Simulation summary

CaB4O7 in Cmcm, +2.4% biaxial strain in the (001) plane / SevenNet-0 (machine-learned potential) / volume 8.7 Å³/atom
Y3TiAl2O9 in P-3m1 / r²SCAN / volume 10.5 Å³/atom
Hf2ZrNbS8 in P3m1, +1.6% uniaxial strain along [1-100] / r2SCAN+D3(BJ) / volume 21.8 Å³/atom
SrLa2Nb2O9 in I4/mmm / HSE06 / volume 13.9 Å³/atom
BaNi4O7 in P63/m / r²SCAN / volume 12.1 Å³/atom
Pb2Mg6Se4Te3S in Fmm2 / PET-OMat-S (machine-learned potential) / volume 32.1 Å³/atom
Mg8S5Se2Te in P3m1 / PBEsol / volume 24.6 Å³/atom
HfTi3Se8 in C2/m, at 1.5 GPa / PBEsol / volume 21.1 Å³/atom